Compound; Symmetry; System; Functional; Result
Ge2SiN4; P21/m; neutral Si vacancy; r2SCAN; vacancy-induced change in total magnetic moment 0.00 μ_B
HfSbN; R3̄m; -; r2SCAN; "density ρ 8.19 g/cm^3; energy above the convex hull of competing phases 176 meV atom⁻¹; E_coh 5.67 eV per atom; density of states at the Fermi energy 0.17 per eV per atom"
magnesium gallium selenide Mg₃Ga₂Se₆; C2; -; r2SCAN; average volume per atom 26.0 Å3/atom
gallium aluminum arsenide GaAl₄As₅; Cmc2₁; -; HSE06; calculated bandgap 2.28 eV
Hf2Ag2N; R-3m; -; r2SCAN; formation energy from the elements -0.71 eV per atom
BaTh₄As₆O₂₄; C2; -; r2SCAN; net magnetization 0.00 μB per atom
GaTeI; P2₁/c; -; r²SCAN+D4; "G 9 GPa; Young's modulus E 23 GPa"
lithium indium vanadium oxide Li₃InV₂O₈; P4₃32; -; r2SCAN; net magnetization 0.00 μB per atom
zirconium platinum germanide ZrPtGe; F4̄3m; -; r²SCAN, harmonic; "softest optical mode frequency at the Γ point (r2SCAN, negative for an unstable mode) 174 cm-1; frequency of the top phonon branch at Γ at the r2SCAN level, ignoring LO-TO splitting 211 cm-1; min. cell-doubling phonon freq. (r2SCAN, imaginary as negative) 82 cm-1; wavenumber of the largest imaginary mode at the r²SCAN level (written as negative, 0 if absent) 0 cm-1; highest r2SCAN phonon frequency 248 cm-1; r²SCAN mean phonon frequency 164 cm-1"
HgB₄As₄S; I4̄; -; r²SCAN+rVV10; average volume per atom 15.4 Å3/atom
Ta₂Co₃Al intermetallic; P6₃/mmc; -; r2SCAN; "charge-current spin polarization Pj (majority spin positive) 11 %; smallest unscreened plasma frequency for any polarisation direction 2.59 eV; ħω_p (largest principal component) 2.96 eV; resistivity–mean free path product 15.5 10⁻¹⁶ Ω m²; minimum ρλ over the transport axes 14.2 10⁻¹⁶ Ω m²; product of bulk resistivity and mean free path along the least favourable axis 19.0 10⁻¹⁶ Ω m²"
Fe2Ag3B; P21/m; -; r2SCAN; "G 41 GPa; Young's modulus E 110 GPa"